Compound; Method; Remark; Result
Fm-3m ScSb(100) on F-43m BeSe(100); r2SCAN+rVV10 with HSE06 band edges; this method failed a lab check: a barrier's change between two metals on one substrate; "electron barrier 1.91 eV; hole barrier 1.43 eV"
tetragonal IrO2(100)/monoclinic Ca3WO6(010) stack; r2SCAN+rVV10; this method failed a lab check: work of separation; work of separation 2.88 J/m²